DFT results

| Formula | Space group | System | Theory | Remark | Nearest-neighbor Be-N distance (charge state +3) [Å] | off-centre displacement of the Be atom at charge +3 [Å] | Nearest-neighbor Be-N distance (charge state +2) [Å] | off-centre displacement of the Be atom at charge +2 [Å] | Nearest-neighbor Be-N distance (charge state 0) [Å] | off-centre displacement of the Be atom at charge 0 [Å] |
|---|---|---|---|---|---|---|---|---|---|---|
| YAl₃N₄ | Cm, no. 8 | Be at the Al position, chemically ordered alloy, 2a site, 4 N neighbors, mean bond length 1.92 Å | r2SCAN | this charge state isn't settled | 1.63 | 0.43 | 1.66 | 0.35 | 1.62 | 0.77 |